Computed values

| Compound | Space group | Functional | Calculated density [g/cm³] | Energy above the convex hull of competing phases [meV atom⁻¹] | E$_{coh}$ [eV per atom] | Density of states at the Fermi energy [per eV per atom] |
|---|---|---|---|---|---|---|
| In2BiSe | I41/amd | r2SCAN+rVV10 | 7.84 | 45 | 2.92 | 0.28 |